G0W0@ωB97X-D3(BJ)//ωB97X-D3(BJ) predicts that gaseous Zn(OEt)2 (name: diethoxozinc) (remark: not checked against measurements) has an ionisation energy of occupied level 14, counted from the highest, degenerate levels grouped of 17.6 eV, an ionisation energy of occupied level 15, counted from the highest, degenerate levels grouped of 20.2 eV, an ionisation energy of occupied level 16, counted from the highest, degenerate levels grouped of 20.5 eV, an ionisation energy of occupied level 17, counted from the highest, degenerate levels grouped of 24.0 eV and an ionisation energy of occupied level 18, counted from the highest, degenerate levels grouped of 29.9 eV. G0W0@ωB97X-D3(BJ)//ωB97X-D3(BJ) gives gaseous In(OAc)3 (name: tris(acetato)indium) (remark: not checked against measurements) an ionisation energy of occupied level 14, counted from the highest, degenerate levels grouped of 24.8 eV, an ionisation energy of occupied level 15, counted from the highest, degenerate levels grouped of 24.9 eV, an ionisation energy of occupied level 16, counted from the highest, degenerate levels grouped of 30.4 eV, an ionisation energy of occupied level 17, counted from the highest, degenerate levels grouped of 33.1 eV and an ionisation energy of occupied level 18, counted from the highest, degenerate levels grouped of 33.5 eV. G0W0@ωB97X-D3(BJ)//ωB97X-D3(BJ) predicts that gaseous ZnEt2(py) (name: diethyl(pyridine)zinc) (remark: not checked against measurements) has an ionisation energy of occupied level 14, counted from the highest, degenerate levels grouped of 14.4 eV, an ionisation energy of occupied level 15, counted from the highest, degenerate levels grouped of 14.8 eV, an ionisation energy of occupied level 16, counted from the highest, degenerate levels grouped of 15.1 eV, an ionisation energy of occupied level 17, counted from the highest, degenerate levels grouped of 15.1 eV, an ionisation energy of occupied level 18, counted from the highest, degenerate levels grouped of 15.4 eV and an ionisation energy of occupied level 19, counted from the highest, degenerate levels grouped of 15.5 eV. G0W0@ωB97X-D3(BJ)//ωB97X-D3(BJ) predicts that gaseous S(OEt)2 (name: diethoxosulfur) (remark: not checked against measurements) has an ionisation energy of occupied level 14, counted from the highest, degenerate levels grouped of 20.8 eV, an ionisation energy of occupied level 15, counted from the highest, degenerate levels grouped of 21.6 eV, an ionisation energy of occupied level 16, counted from the highest, degenerate levels grouped of 24.4 eV, an ionisation energy of occupied level 17, counted from the highest, degenerate levels grouped of 24.9 eV, an ionisation energy of occupied level 18, counted from the highest, degenerate levels grouped of 31.4 eV and an ionisation energy of occupied level 19, counted from the highest, degenerate levels grouped of 32.7 eV. G0W0@ωB97X-D3(BJ)//ωB97X-D3(BJ) gives gaseous ZnMe2(NCMe) (name: (acetonitrile)dimethylzinc) (remark: not checked against measurements) an ionisation energy of occupied level 14, counted from the highest, degenerate levels grouped of 21.0 eV, an ionisation energy of occupied level 15, counted from the highest, degenerate levels grouped of 25.6 eV and an ionisation energy of occupied level 16, counted from the highest, degenerate levels grouped of 29.2 eV. G0W0@ωB97X-D3(BJ)//ωB97X-D3(BJ) gives gaseous ZnMe2(py) (name: dimethyl(pyridine)zinc) (remark: not checked against measurements) an ionisation energy of occupied level 14, counted from the highest, degenerate levels grouped of 15.2 eV, an ionisation energy of occupied level 15, counted from the highest, degenerate levels grouped of 15.5 eV, an ionisation energy of occupied level 16, counted from the highest, degenerate levels grouped of 15.5 eV, an ionisation energy of occupied level 17, counted from the highest, degenerate levels grouped of 16.7 eV, an ionisation energy of occupied level 18, counted from the highest, degenerate levels grouped of 16.8 eV and an ionisation energy of occupied level 19, counted from the highest, degenerate levels grouped of 18.3 eV. G0W0@ωB97X-D3(BJ)//ωB97X-D3(BJ) predicts that gaseous AsH2(NHtBu) (name: (tert-butylamino)arsine) (remark: not checked against measurements) has an ionisation energy of occupied level 14, counted from the highest, degenerate levels grouped of 22.4 eV, an ionisation energy of occupied level 15, counted from the highest, degenerate levels grouped of 24.4 eV and an ionisation energy of occupied level 16, counted from the highest, degenerate levels grouped of 27.5 eV. G0W0@ωB97X-D3(BJ)//ωB97X-D3(BJ) gives gaseous P(CF3)3 (name: tris(trifluoromethyl)phosphine) (remark: not checked against measurements) an ionisation energy of occupied level 14, counted from the highest, degenerate levels grouped of 38.9 eV. G0W0@ωB97X-D3(BJ)//ωB97X-D3(BJ) predicts that gaseous ZnMe(OCH2CF3) (name: methyl(2,2,2-trifluoroethoxo)zinc) (remark: not checked against measurements) has an ionisation energy of occupied level 14, counted from the highest, degenerate levels grouped of 17.6 eV, an ionisation energy of occupied level 15, counted from the highest, degenerate levels grouped of 18.9 eV, an ionisation energy of occupied level 16, counted from the highest, degenerate levels grouped of 20.3 eV, an ionisation energy of occupied level 17, counted from the highest, degenerate levels grouped of 22.2 eV, an ionisation energy of occupied level 18, counted from the highest, degenerate levels grouped of 22.2 eV and an ionisation energy of occupied level 19, counted from the highest, degenerate levels grouped of 24.7 eV. G0W0@ωB97X-D3(BJ)//ωB97X-D3(BJ) predicts that gaseous ZnEt(OtBu) (name: (tert-butoxo)(ethyl)zinc) (remark: not checked against measurements) has an ionisation energy of occupied level 14, counted from the highest, degenerate levels grouped of 16.8 eV, an ionisation energy of occupied level 15, counted from the highest, degenerate levels grouped of 16.9 eV, an ionisation energy of occupied level 16, counted from the highest, degenerate levels grouped of 18.3 eV, an ionisation energy of occupied level 17, counted from the highest, degenerate levels grouped of 20.2 eV, an ionisation energy of occupied level 18, counted from the highest, degenerate levels grouped of 22.3 eV and an ionisation energy of occupied level 19, counted from the highest, degenerate levels grouped of 23.9 eV.